DFT results

crystal	space group	case	theory	remark	result
hydrolysis of Si(CH3)2(NH2)–NHSiH3 (a cluster mimicking SiCN) at the Si–N bond promoted by H3PO4(aq)	-	3 further explicit waters, etchant at 1 mol/L, associative path	ωB97M-V/SMD//B3LYP-D4	this method missed its lab check; ωB97M-V's Si-N barriers are far below those from measured etch rates	gas-phase electronic energy component of the Gibbs free energy of activation at 25 °C 157.9 kJ/mol; continuum solvation contribution to the Gibbs energy of activation at 25 °C -114.0 kJ/mol; ZPE contribution to ΔG‡ at 25 °C -6.0 kJ/mol; thermal enthalpy part of the Gibbs energy barrier at 25 °C -3.5 kJ/mol; entropic contribution (−TΔS‡) to the Gibbs free energy of activation at 25 °C 9.5 kJ/mol
Pt(111) (clean surface)	-	H2O adsorbed on a full inhibitor layer of (dimethylamino)trimethylsilane (bound by SiMe3(NMe2) → SiC5H14N* + ½ H2; 1.8 per nm²), 1.67 nm² cell	transition-state theory on r2SCAN+rVV10	this method missed its lab check on layers' densities and losses	Arrhenius activation energy of molecular desorption at 250 °C 0.33 eV; log10 of the pre-exponential factor for molecular desorption in s⁻¹ at 250 °C 14.9; 150 °C rate constant for desorption as the intact molecule, as log10(k/s⁻¹) 11.0; 250 °C rate constant for desorption as the intact molecule, as log10(k/s⁻¹) 11.8; 350 °C rate constant for desorption as the intact molecule, as log10(k/s⁻¹) 12.3; 450 °C rate constant for desorption as the intact molecule, as log10(k/s⁻¹) 12.6
Mo(110) with adsorbed SiI2(CH3)2	-	-	r2SCAN+rVV10//rev-vdW-DF2	the same calculation in rev-vdW-DF2 missed its lab check on binding energies; some starts fell apart, so it may be short-lived	Gibbs free energy change on adsorption (harmonic) at 200 °C and 10 Pa -0.34 eV; Gibbs free energy change on adsorption (harmonic) at 300 °C and 10 Pa -0.09 eV; Gibbs free energy change on adsorption (harmonic) at 400 °C and 10 Pa 0.16 eV
indium gallium oxide (amorphous, 1 In per 2 Ga)	-	O atom (bonded to 1 In and 2 Ga; 3.95 Å from the defect) at interstitial H (charge -1; as H on metal; nearest metals In at 1.9 Å, In at 1.9 Å, Ga at 2.7 Å, Ga at 2.8 Å and Ga at 3.3 Å)	DFT (r2SCAN)	not checked against measurements; a learned potential made the glass; usually not the lowest form at this charge; without the cell's charged background, about 0.2 eV higher per unit of positive charge; with the core hole its sign may differ	initial-state ΔBE(O 1s) vs. the O mean in the defect-free film -0.07 eV; initial-state O 1s core-level shift (CLS) from the same atom's binding energy in the pristine structure -0.04 eV
surface-hydroxylated m-HfO2(-111) (2.3 OH_t and 2.3 OH_br per nm²)	-	C atom (bonded to H, O and 2 C) of intact adsorbed AlMe2(OiPr), coverage 0.76 per nm²	r2SCAN ΔSCF on r2SCAN+rVV10 geometries	not checked against measurements	carbon 1s core-electron binding energy shift (ΔCEBE) relative to C bonded to H, O and 2 C in gaseous (CH3)2AlOCH(CH3)2 -0.85 eV; initial-state part of the C 1s shift (relative to C bonded to H, O and 2 C in gaseous AlMe2(OiPr)) 0.27 eV; final-state (screening) part of the C 1s shift (relative to C bonded to H, O and 2 C in gaseous AlMe2(OiPr)) -1.12 eV
chlorine-passivated silicon (001) 2×1 surface having SB steps with rebonded edge atoms	-	reaction SiH2(g) + Cl* → SiH2Cl* (insertion in a surface bond) at a surface Si atom that is rebonded to a step, 4.73 nm² cell	r2SCAN+rVV10	a structure isn't fully relaxed; other bonds change too; the product isn't quite the equation's	ΔE_ZPE of the product state, referenced to the separated reactants 0.12 eV
Si32P4O74 supercell representing PSG with Si/P = 8	-	one N2 molecule, at one cell's bottleneck, in a ring of 11 Si, 1 P and 12 O atoms, centred 2.09 Å from the nearest atom of the undisturbed glass, closest contact N to O 2.52 Å	rev-vdW-DF2 on r2SCAN+rVV10 geometries	not checked against measurements; the glass is a bond-switching model	ETS − E_gas for permeation (TS: highest point of the easiest path through the glass, gas: free-gas reference state) 0.96 eV; migration energy Em (deepest site to the peak of the lowest-barrier path across the glass) 1.23 eV
neutral hydrolysis of the Si–H bond of SiGe in aqueous media (cluster model: Si(GeH3)2F–H)	-	3 further explicit waters, in pure water, associative path	ωB97M-V/SMD//B3LYP-D4	this method missed its lab check; the change with temperature is unreliable	free energy of activation ΔG_act (80 °C, max. rise from reactants or any prior minimum) 88.5 kJ/mol; decadic logarithm of the Eyring–Polanyi rate per bond in s⁻¹ at 80 °C in neat water -0.2; free energy of activation ΔG_act (160 °C, max. rise from reactants or any prior minimum) 101.4 kJ/mol; decadic logarithm of the Eyring–Polanyi rate per bond in s⁻¹ at 160 °C in neat water 0.7
the gas-phase dissociative ionization e⁻ + InCl3(PH3) → InCl3 + PH3⁺ + 2 e⁻	-	-	B2GP-PLYP-D3(BJ)//ωB97X-D3(BJ)	not checked against measurements	thermochemical reaction threshold ΔE(0 K) 10.48 eV
amorphous Si40C44H60 (SiC:H, [H] = 42 at.%)	-	reaction Si-Si + NH3 → Si-NH2 + H-Si of one molecule with one Si-Si bond, at one 2.47 Å bond picked for a low transition state, with the attacked Si bonded to 3 C and 1 Si, and the leaving Si to 3 C and 1 Si at angles of 101°, 110° and 119° to the bond	r2SCAN+rVV10	this method missed its lab check on reaction energies; the glass is a bond-switching model	ΔG of reaction at 25 °C, 1 bar per gas 0.61 eV; ΔG of reaction at 400 °C, 1 bar per gas 1.23 eV; ΔG of reaction at 900 °C, 1 bar per gas 2.00 eV
neutral Li atom interacting with a neutral Ag atom in vacuum	-	lowest electronic state found, the interaction energy over the bare nuclei's repulsion	scalar-relativistic r2SCAN	not checked against measurements	interatomic screening function at 0.8 Å separation 0.0272; interatomic screening function at 0.9 Å separation 0.0192; interatomic screening function at 1 Å separation 0.0133; interatomic screening function at 1.1 Å separation 0.00918; interatomic screening function at 1.2 Å separation 0.00626; interatomic screening function at 1.3 Å separation 0.00418
decomposition of adsorbed Ru(tmm)(CO)2 to adsorbed Ru(CO)2 and adsorbed trimethylenemethane on Ru(10-11)	-	tmm: trimethylenemethane	optB88-vdW//rev-vdW-DF2	this method puts whole depositions too far uphill	reaction energy E_rxn, non-interacting separate adsorbates -0.34 eV
HF-induced Si–Si bond scission in the silicon model cluster Si(OH)3–SiH3 in the aqueous phase	-	4 further explicit waters, etchant at 1 mol/L, associative path	PBE0-D3(BJ)/SMD//B3LYP-D4	this method missed its lab check; the change with temperature is unreliable	log10 of the Eyring rate constant per bond (s⁻¹) at 80 °C and 1 M etchant 1.4
InGaZnO4 (amorphous, low density, 5.24 g/cm³)	-	O atom (bonded to 3 In and 1 Zn; 2.79 Å from the defect) at interstitial H (charge -1; as a hydroxyl; nearest metals Ga at 2.5 Å, In at 2.6 Å, In at 2.8 Å, In at 2.8 Å and In at 3.1 Å)	DFT (r2SCAN)	such values missed their lab check; a learned potential made the glass; metals trap two of the electrons, and in HSE06 such forms are almost never as stable as charge +1	NQCC C_Q for ¹⁷O 2.68 MHz; asymmetry ηQ of the quadrupole coupling tensor 0.44
ordered Hf0.5Zr0.5O2	Pc	Al atom occupying a Zr lattice site, polar orthorhombic phase, Hf and Zr in alternate (001) planes, charge +1, spin 1, about C1 symmetry, nucleus: Zr with 7 O at 2.00 to 2.51 Å, 2.51 Å from the atom with the most spin	r2SCAN on HSE06 geometries	a lower, rearranged state exists	CQ(⁹¹Zr) -37.8 MHz; atomic spin population (Voronoi partitioning) -0.008 electrons
GaN (wurtzite), Sc content 50% of cation sites	-	(0001) film at +3% biaxial strain, one quasi-random Ga24Sc24N48 cell	r2SCAN+rVV10	not checked against measurements	lattice constant a 3.484 angstrom; lattice constant c 4.814 angstrom
clean Si-Co-Si trilayer-terminated CoSi2(111)	-	surface Si atom (bonded to 3 Co and 2 Si, and to O of the adsorbate; level with the adsorbate-free surface's top heavy atom) beside reacted HCOOH (split into OH (on Si) and CHO (on Co and Si)), coverage 0.91 per nm²	r2SCAN+rVV10	other products may be lower	length of the shortest silicon–cobalt bond 2.27 angstrom; d_max(Si–Co) 2.31 angstrom; shortest Si–Si bond length 2.56 angstrom; max. Si-Si bond distance 2.61 angstrom; r(Si_surf–O_ads) 1.66 angstrom
non-polar orthorhombic Hf0.5Zr0.5O2 (space group Pbcn) doped with 6.25 cat.% Ce	-	clamped to the polar phase's (001) plane at -1% biaxial strain, in its own lowest orientation, one quasi-random Hf15Zr15Ce2O64 cell	r2SCAN+rVV10	not checked against measurements	shortest cell edge in the pseudocubic setting 5.016 angstrom; intermediate-length cell edge in the pseudocubic setting 5.218 angstrom; longest edge of the pseudocubic cell 5.649 angstrom
reaction C2* → 2 C* on Si/Ti-terminated C54-TiSi2(131) (axes a < b < c)	-	-	harmonic transition-state theory on r2SCAN+rVV10//rev-vdW-DF2	the same calculation in rev-vdW-DF2 missed its lab check on barriers; the saddle has no imaginary mode on a rigid slab; the surface itself rearranges; a much lower path may exist	log10(kf/s⁻¹) at 200 °C -5.9; log10(kf/s⁻¹) at 300 °C -2.6; log10(kf/s⁻¹) at 400 °C -0.2
beta-Si3N4	-	Ge-vacancy pair (Ge_Si–v_N), on the N site with 3 Si neighbours at a mean 1.73 Å, net spin 0 μB at charge +3 and 1 μB at charge +2	DD-r2SCAN	one charge is never the lowest (negative U); one vibration describes it poorly; such values missed their lab check	S (q = +3, from the q = +2 geometry) 83; effective phonon energy at charge +3, +3/+2 configuration coordinate 18 meV; S (q = +2, from the q = +3 geometry) 81; effective phonon energy at charge +2, +3/+2 configuration coordinate 26 meV; emission linewidth at 0 K for electron capture by the +3 charge state 0.53 eV
gallium zinc oxide (amorphous, 1 Ga per 5 Zn)	-	O atom (bonded to 4 Zn at 1.98 to 2.08 Å), defect-free, quenched sample 2	r2SCAN with semicore states	such values missed their lab check; a learned potential made the glass	NQCC C_Q for ¹⁷O -2.89 MHz
the reaction cyclo[CH(SiI2)CHCHCHCH]* → cyclo[CH(SiI)CHCHCHCH]* + I* on Co/Si-terminated CoSi(100)	-	-	harmonic transition-state theory on optB88-vdW//rev-vdW-DF2	the same calculation in rev-vdW-DF2 missed its lab check on barriers	log10(k_rev/s⁻¹) at 300 °C, per site at unit coverages 8.8
a-InGaZnO (In:Ga:Zn = 1:4:1)	-	O atom (neighbours Ga at 1.84 Å (which has 4 O), Ga at 1.86 Å (4 O), Zn at 2.08 Å (5 O); 2.91 Å from the defect) at an O vacancy (charge +1; the missing O was bonded to 3 Ga and 1 Zn; nearest metals Ga at 1.7 Å, Ga at 2.0 Å, Ga at 2.4 Å, Zn at 2.6 Å and Ga at 3.6 Å)	DFT (r2SCAN)	a learned potential made the glass; this form is never the stable one in HSE06	spin-up minus spin-down s-electron count in the atomic PAW sphere 0.003 electrons; p-electron spin moment of the atom within its PAW sphere 0.052 electrons
an isolated pair of neutral C and Ge atoms	-	lowest electronic state found, head-on collision, by centre-of-mass energy	scalar-relativistic LDA	not checked against measurements	r_min at 1000 eV 0.3647 angstrom; r_min at 3000 eV 0.2227 angstrom